Relaxed structures from a DFT study of a Si vacancy near the interface of HfO2/SiO2 on Si(110)

They can include metastable forms and reference structures, such as a clean host or a free molecule. Learned potentials proposed many of the starting structures, and made any amorphous part.

A periodic cell (H8Hf68O260Si243, charge +1, net moment 1 μB), relaxed in HSE06:
579
Lattice="10.8885 11.549 0 -10.8885 11.549 0 -0.6497 0.8591 35.8661" pbc="T T T"
Si 2.416 5.821 0.212
Si 2.417 17.369 0.206
Si -2.84 5.965 0.344
Si -4.154 7.937 0.316
Si 1.193 7.875 0.347
Si 6.742 7.943 0.319
Si -8.317 9.823 0.296
Si 2.565 9.828 0.26
Si -2.848 17.513 0.338
Si -2.969 10.007 0.362
Si 7.929 10.011 0.385
Si -4.106 15.476 0.405
Si 6.799 15.478 0.415
Si 1.191 19.424 0.358
Si -4.374 11.901 0.544
Si -8.283 13.649 0.542
Si 2.616 13.651 0.497
Si 1.132 3.909 0.612
Si 1.256 11.739 0.582
Si 6.527 11.903 0.565
Si -2.761 13.563 0.554
Si 8.142 13.564 0.594
Si 1.134 15.453 0.57
Si -9.621 11.727 0.674
Si 3.95 5.917 2.124
Si 3.95 17.47 2.119
Si -5.562 7.864 2.236
Si 5.329 7.866 2.232
Si 3.91 9.755 2.242
Si -1.52 5.935 2.337
Si -0.142 7.875 2.317
Si -6.98 9.757 2.277
Si -1.538 9.813 2.291
Si -5.524 15.565 2.321
Si 5.376 15.574 2.323
Si -1.527 17.489 2.323
Si -0.142 19.43 2.331
Si -1.525 21.374 2.324
Si -5.688 11.712 2.426
Si 5.2 11.712 2.434
Si 3.954 13.685 2.411
Si -1.412 2.052 2.497
Si -0.159 4.013 2.532
Si -0.097 11.677 2.476
Si -1.426 13.604 2.451
Si -6.948 13.675 2.466
Si -0.171 15.564 2.476
Si -0.079 0.13 2.6
Si 2.616 17.493 4.147
Si 2.624 5.932 4.159
Si -4.25 7.843 4.21
Si 1.223 7.833 4.233
Si 6.644 7.853 4.21
Si 2.594 9.742 4.22
Si -2.872 9.757 4.232
Si -2.867 17.497 4.25
Si -2.856 5.942 4.269
Si -8.293 9.753 4.266
Si 8.025 9.773 4.262
Si -4.231 11.683 4.263
Si 1.277 11.684 4.325
Si 6.66 11.688 4.276
Si -2.886 13.617 4.282
Si 8.015 13.613 4.322
Si 2.565 13.661 4.296
Si -4.215 15.565 4.265
Si 1.234 15.595 4.33
Si 6.687 15.568 4.275
Si 1.218 19.402 4.252
Si 1.241 4.034 4.399
Si -8.319 13.647 4.386
Si -9.622 11.682 4.502
Si 3.947 5.919 6.139
Si -5.585 7.836 6.149
Si 5.31 7.844 6.146
Si -1.48 9.734 6.141
Si 3.936 17.477 6.128
Si -1.496 5.913 6.198
Si -0.113 7.816 6.167
Si -6.941 9.763 6.201
Si 3.955 9.757 6.152
Si -5.583 11.684 6.178
Si -0.144 11.683 6.17
Si 5.295 11.694 6.173
Si -1.489 13.625 6.184
Si 3.955 13.635 6.184
Si -5.587 15.544 6.176
Si -0.149 15.572 6.229
Si 5.31 15.558 6.175
Si -1.496 17.502 6.159
Si -0.126 19.409 6.184
Si -1.509 21.32 6.212
Si -1.499 2.064 6.254
Si -0.134 3.991 6.318
Si -6.94 13.61 6.291
Si 10.751 11.689 6.424
Si -4.159 11.654 8.029
Si 1.242 11.685 8.039
Si -4.181 15.566 8.044
Si -2.847 5.892 8.115
Si 2.595 5.881 8.101
Si -4.229 7.809 8.062
Si 1.257 7.82 8.077
Si 6.633 7.844 8.086
Si -2.846 9.713 8.054
Si 2.586 9.755 8.076
Si 8.009 9.779 8.129
Si 6.635 11.696 8.097
Si -2.848 13.621 8.106
Si 2.573 13.632 8.083
Si 6.659 15.535 8.105
Si 1.219 15.555 8.146
Si -2.864 17.499 8.053
Si 2.574 17.475 8.079
Si 1.225 19.41 8.108
Si -8.302 9.778 8.154
Si 8.02 13.606 8.161
Si 1.238 3.962 8.262
Si -8.29 13.592 8.264
Si -9.665 11.684 8.425
Si -5.464 11.625 9.943
Si -0.169 11.661 9.876
Si -1.486 17.478 9.938
Si -1.407 5.882 9.991
Si -5.628 7.825 9.956
Si -0.105 7.824 9.978
Si 5.209 7.797 9.969
Si -1.48 9.725 9.962
Si 3.885 9.748 10.048
Si 5.216 11.689 9.967
Si -1.453 13.615 10.012
Si 3.87 13.636 10.036
Si -5.484 15.537 9.973
Si 5.266 15.539 9.997
Si 3.899 17.444 10.036
Si -0.159 19.405 10.006
Si -1.507 2.04 10.108
Si 3.9 5.818 10.069
Si -6.936 9.779 10.066
Si -6.754 13.577 10.055
Si -0.149 15.57 10.07
Si -1.518 21.334 10.074
Si -0.106 3.917 10.227
Si -0.165 23.241 10.464
Si -2.808 5.96 11.82
Si -4.169 7.831 11.755
Si 6.663 7.787 11.776
Si -4.069 11.636 11.822
Si 1.122 11.666 11.77
Si 6.583 11.718 11.838
Si -4.051 15.491 11.844
Si 6.776 15.586 11.793
Si -2.828 17.472 11.825
Si 1.213 7.792 11.912
Si -2.758 9.711 11.931
Si 7.921 9.763 11.904
Si 7.941 13.606 11.939
Si 2.355 13.657 11.869
Si 1.239 19.343 11.885
Si 2.5 5.856 12.038
Si -8.365 9.738 11.968
Si 2.501 9.762 11.992
Si -2.751 13.555 11.966
Si 2.546 17.422 12
Si 1.025 15.563 12.123
Si 0.894 4.035 12.43
Si -6.955 13.537 12.379
Si 10.569 11.822 13.082
Si -5.717 11.874 13.409
Si -5.772 15.394 13.358
Si 5.337 15.595 13.541
Si -5.482 7.921 13.648
Si 5.102 11.914 13.609
Si 3.806 13.837 13.626
Si -8.791 13.902 13.635
Si 5.403 7.932 13.69
Si -6.788 9.829 13.696
Si -0.139 11.695 13.711
Si -1.424 21.258 13.684
Si 4.067 5.915 13.784
Si -0.093 7.751 13.841
Si 4.082 9.834 13.758
Si -1.628 17.516 13.81
Si 4.054 17.502 13.813
Si -0.128 19.321 13.753
Si -1.78 6.096 13.902
Si -1.38 9.668 13.881
Si 9.079 13.493 13.996
Si -1.666 13.44 14.095
Si -0.44 15.52 14.13
Si -0.71 4.087 14.208
O -9.663 12.432 14.191
O 1.222 11.846 14.679
H -5.353 12.495 14.694
H 5.862 12.165 14.832
H -2.81 6.399 14.926
O -4.519 8.324 14.909
O 6.436 8.343 14.902
H -2.6 17.718 14.919
O -5.732 14.998 14.983
O -8.309 14.442 15.108
O 0.847 7.759 15.219
O 3.278 14.299 15.15
O 5.62 15.466 15.203
O 0.682 19.398 15.214
O -2.11 21.06 15.177
O 3.452 5.418 15.254
O -2.164 9.357 15.303
O -6.977 9.56 15.326
O 8.242 12.955 15.321
O 3.502 16.994 15.309
O 3.868 9.64 15.387
O -2.677 13.055 15.363
O 0.274 15.758 15.618
O 0.559 21.966 15.63
O 0.067 4.189 15.67
Si -7.127 15.426 15.738
Si -9.559 11.825 15.785
Si -3.671 9.277 15.892
Si 7.32 9.274 15.882
O -4.116 10.848 15.946
Si 4.101 15.549 15.863
O 6.824 10.8 16.13
Si 1.246 11.515 16.247
O 0.436 10.123 16.388
O -8.083 11.57 16.365
Si 0.76 20.517 16.36
Si 0.931 8.595 16.593
Si -3.317 12.138 16.563
Si 7.61 12.147 16.607
Si -7.508 10.08 16.74
O -10.318 12.743 16.825
Si 3.446 9.895 16.903
O 2.7 11.334 16.907
O 0.498 12.677 17.02
O 2.177 20.607 17.123
Si -0.269 4.44 17.214
O 2.422 8.668 17.215
Si -0.058 16.07 17.157
O 7.271 8.51 17.283
O -3.821 8.61 17.339
O -7.047 15.305 17.317
O -1.367 17.015 17.339
O -1.623 5.313 17.356
O 4.051 15.448 17.448
O -4.389 12.959 17.478
O 6.547 13.015 17.496
O -0.33 20.305 17.523
O -2.163 11.604 17.569
O 8.8 11.701 17.604
O -0.043 7.994 17.697
O 1.19 16.797 17.889
O -0.535 3.067 18.013
O 0.92 5.214 17.98
O -6.542 10.119 18.027
O -0.44 14.756 18.01
O 4.535 9.937 18.097
Si 0.488 1.863 18.293
Si 0.467 13.492 18.389
O -3.785 17.504 18.536
O -3.912 5.941 18.633
Si -2.33 5.775 18.707
Si -2.197 17.373 18.66
O -8.972 13.819 18.943
O 1.904 13.889 19.022
Si -0.437 19.791 19.042
O -1.951 7.351 19.109
Si -4.382 13.371 19.054
Si 6.483 13.399 19.084
O -1.843 18.949 19.076
Hf -4.041 19.515 19.111
Hf -4.074 7.993 19.165
Si -0.437 7.984 19.242
O -3.621 14.758 19.244
O 7.272 14.761 19.341
Hf -7.259 15.247 19.284
Hf -1.774 11.14 19.441
Hf 3.603 15.318 19.359
Si 1.317 17.319 19.444
O -0.074 0.92 19.517
Hf 9.067 11.189 19.48
O 0.75 18.837 19.515
Si 1.167 5.482 19.578
O 4.767 7.925 19.624
O -6.14 8.042 19.608
Si 4.217 9.496 19.649
Si -6.7 9.618 19.589
O -0.134 12.577 19.613
O 2.755 5.515 19.748
O -5.885 13.612 19.706
O 4.975 13.653 19.724
O 7.669 9.664 19.822
O 2.889 17.263 19.772
O -0.52 9.436 19.948
O -3.167 9.654 19.861
O -3.592 12.217 19.919
O 7.212 12.196 19.947
O 0.511 6.921 19.998
O -1.938 16.586 20.043
O -0.574 21.074 20.011
O -1.945 5.026 20.087
O 2.725 9.826 20.108
O -8.172 9.885 20.145
O 0.544 16.326 20.423
O -5.887 16.389 20.377
O 0.511 4.298 20.457
O 4.976 16.342 20.541
O -5.636 10.278 20.6
Hf -3.917 16.127 20.643
Hf -3.938 4.582 20.744
O 5.208 10.122 20.757
O -4.194 18.302 20.944
O -4.241 6.767 20.996
Hf -9.309 13.02 21.034
Hf 1.609 12.978 21.058
O -7.905 14.498 21.062
O 2.959 14.521 21.123
Hf 4.49 6.663 21.383
Hf 4.448 18.248 21.38
O -1.847 11.322 21.483
O 8.99 11.327 21.52
Hf -3.969 10.825 21.557
Hf 6.891 10.776 21.592
O 3.186 12.04 21.784
O -7.754 12.06 21.792
Hf -0.831 4.65 21.914
Hf -6.318 13.66 21.949
Hf -0.813 16.443 21.91
O 3.072 7.971 21.976
O -10.204 11.219 21.98
O 0.725 11.196 21.953
Hf 4.571 13.687 21.963
O -4.537 14.657 21.996
O 3.06 19.561 22.009
O -1.373 7.521 22.095
Hf 2.484 10 22.128
O 6.379 14.628 22.065
O -1.332 18.882 22.057
Hf -0.902 9.493 22.227
Hf -8.431 10.03 22.15
Hf -0.92 20.962 22.196
O -2.832 5.073 22.507
O -2.889 16.612 22.487
O -3.071 20.726 22.503
O -3.134 9.268 22.569
O -5.25 12.025 22.605
O 5.657 12.043 22.613
O -1.477 2.879 22.699
O 3.406 5.581 22.744
O -1.404 14.596 22.668
O 0.99 2.168 22.796
Hf -3.18 7.174 22.794
O 1.016 13.697 22.792
O 3.408 17.184 22.786
Hf -3.189 18.672 22.787
O 0.495 5.566 22.939
O 0.944 8.801 22.941
O 0.911 20.339 22.928
O 0.565 17.12 23.045
O -5.304 7.449 23.09
O 5.596 7.414 23.059
Hf 10.127 12.424 23.236
Hf -0.791 12.516 23.209
Hf 1.768 6.982 23.413
Hf 1.791 18.566 23.478
O 3.776 10.02 23.75
O -2.686 12.669 23.749
O -7.146 14.452 23.677
O 3.747 14.477 23.698
Hf -3.313 14.58 23.683
O -7.106 10.043 23.75
Hf 7.553 14.443 23.765
O -1.139 10.572 23.873
O 8.23 12.524 23.926
O -1.135 22.025 23.852
O -4.914 16.271 24.423
O 5.967 16.242 24.451
Hf -6.881 16.402 24.498
Hf 4.006 16.416 24.52
Hf -6.013 8.523 24.624
Hf 4.876 8.494 24.609
O -4.605 10.145 24.648
O 6.289 10.128 24.573
Hf -5.899 11.718 24.572
Hf 4.955 11.681 24.558
O -2.58 6.747 24.737
Hf -8.981 13.842 24.717
Hf 1.892 13.872 24.716
O -2.555 18.311 24.735
O 3.332 7.104 24.783
O 6.034 13.425 24.812
O -4.841 13.465 24.778
O 3.337 18.687 24.849
O -10.678 12.674 24.995
O 0.157 12.765 24.989
O 2.091 4.273 25.243
O 3.117 12.351 25.228
O 0.691 6.781 25.332
O -7.74 12.345 25.25
O 2.089 15.845 25.265
Hf -2.62 10.478 25.434
Hf 8.281 10.565 25.412
O 0.688 18.391 25.385
O -2.954 3.524 25.647
O -2.937 15.115 25.615
Hf -3.757 5.458 26.008
O -5.031 7.097 26.002
O -1.172 9.183 25.959
Hf -3.738 17.018 26.006
O -5.036 18.651 25.978
O -1.181 20.795 26.009
Hf -1.084 7.303 26.091
Hf -1.094 18.916 26.128
O -2.017 12.015 26.417
O 8.915 12.028 26.49
O 3.896 5.417 26.631
O -6.387 9.242 26.606
O 4.492 9.228 26.57
O -5.61 11.816 26.633
O 5.222 11.798 26.614
Hf -4.425 13.914 26.715
O 3.891 16.969 26.656
Hf 1.763 5.669 26.786
Hf 6.432 13.903 26.755
Hf 1.748 17.233 26.808
O -9.282 13.601 26.874
O 1.59 13.609 26.869
Hf -0.114 12.085 27.017
O -3.511 9.81 27.106
O 7.337 9.87 27.054
Hf -10.969 12.066 27.061
O -6.463 14.116 27.205
O 4.408 14.109 27.231
O -2.294 6.118 27.304
O -2.312 17.711 27.323
Hf 4.45 7.336 27.45
O -9.143 10.838 27.382
O 1.71 10.846 27.351
Hf -7.623 12.36 27.406
Hf 3.23 12.358 27.394
O -4.657 15.842 27.386
O 6.224 15.831 27.412
Hf -6.439 7.346 27.464
O 0.157 4.677 27.567
O 2.438 7.545 27.581
O 0.136 16.243 27.576
O 2.438 19.091 27.622
Hf -5.172 10.208 27.92
Hf 5.689 10.212 27.899
O -0.133 7.422 27.959
O -0.142 18.993 27.997
Hf 1.103 9.042 28.256
Hf 1.125 20.598 28.293
O -0.446 13.32 28.444
Hf -6.475 15.734 28.426
Hf 4.392 15.747 28.435
O -0.402 1.759 28.492
O 2.475 4.556 28.456
O -0.51 10.457 28.476
O -4.028 13.223 28.497
O 6.85 13.15 28.501
O 2.451 16.099 28.468
O -0.473 22.018 28.527
Hf 1.05 3.053 28.697
Hf 1.021 14.601 28.693
O -5.562 8.514 28.947
O 5.328 8.509 28.92
Hf -1.114 5.675 28.971
O -6.592 11.441 29.009
O 4.265 11.436 28.994
Hf -1.131 17.24 28.985
O -5.983 17.618 29.02
O 4.894 17.623 29.037
O -8.244 13.385 29.257
O 2.608 13.378 29.257
O -2.616 4.608 29.719
O -2.835 11.314 29.655
O 8.076 11.29 29.705
O -2.643 16.185 29.738
Si -1.372 10.662 29.845
Si -3.563 12.729 29.949
Si -1.343 22.208 29.892
Si 7.32 12.694 29.967
O 0.209 4.35 30.133
O 1.723 8.936 30.063
O 0.182 15.893 30.133
O 1.756 20.515 30.097
O 4.663 14.844 30.338
O -6.22 14.85 30.34
O -1.66 9.214 30.407
O -1.611 20.747 30.427
O -1.168 6.764 30.62
Hf -5.535 7.233 30.648
Hf 5.36 7.233 30.628
Hf -6.78 12.688 30.591
Hf 4.091 12.686 30.574
O -2.545 13.755 30.642
O 8.328 13.735 30.652
O -1.171 18.298 30.655
O -0.458 11.519 30.859
O 6.016 12.448 30.879
O -4.854 12.475 30.879
O -0.444 23.054 30.926
O -3.671 7.58 31.037
O -3.67 19.154 31.026
Si -2.71 3.743 31.07
Si -2.719 15.303 31.081
Si -2.108 7.914 31.222
Si -2.105 19.462 31.239
O -6.893 8.402 31.411
O 3.976 8.389 31.362
Si 2.385 8.482 31.487
Si 2.403 20.052 31.522
O 0.442 2.329 31.654
Si 0.062 3.908 31.704
O 0.422 13.878 31.654
Si 0.049 15.459 31.707
Si -5.699 15.604 31.735
Si 5.195 15.599 31.729
O 4.834 17.145 31.711
O -6.041 17.154 31.705
O 1.788 7.047 31.942
O -4.102 15.45 31.891
O 6.794 15.467 31.869
O 1.795 18.614 31.948
O -1.49 4.092 32.101
O 3.301 11.785 32.127
Si -0.217 12.456 32.135
O -1.5 15.649 32.116
O -7.564 11.789 32.155
Si -11.076 12.468 32.177
O 1.992 9.524 32.642
O 1.115 4.658 32.668
O 1.111 16.217 32.657
O 2.002 21.09 32.68
O -1.9 8.278 32.785
O -1.919 19.83 32.804
O -6.461 14.684 32.859
O 4.462 14.667 32.859
O -1.595 12.647 32.954
O 9.339 12.684 33.014
Si 2.286 11.029 33.134
O 0.872 11.795 33.108
Si 1.298 6.186 33.205
Si -8.577 11.044 33.173
O -9.982 11.831 33.162
Si 1.299 17.742 33.201
O -0.171 6.588 33.712
O -0.166 18.151 33.709
Si -1.3 7.645 34.118
Si -1.304 19.194 34.129
O 2.28 6.383 34.502
Si -1.907 12.672 34.529
Si -6.512 14.605 34.487
Si 4.4 14.598 34.484
O 2.285 17.937 34.496
Si 8.994 12.671 34.581
O -8.126 10.926 34.742
O 2.746 10.914 34.699
O -2.45 6.862 34.94
O -2.698 11.306 34.924
O 8.176 11.307 34.929
O -2.447 18.393 34.942
H -5.707 8.744 34.994
O -0.613 8.799 35.025
H 5.191 8.779 34.994
O -5.819 13.233 35.02
O 5.082 13.229 35.039
O -2.716 14.013 34.963
O 8.194 14.02 35.005
O -8.041 14.596 35.014
O 2.858 14.599 34.97
O -5.747 15.947 35.001
O 5.163 15.937 35.009
O -0.624 20.346 35.044
O -0.49 12.759 35.26
H -0.46 16.134 35.299
O -0.517 1.157 35.383
H -0.482 4.587 35.358
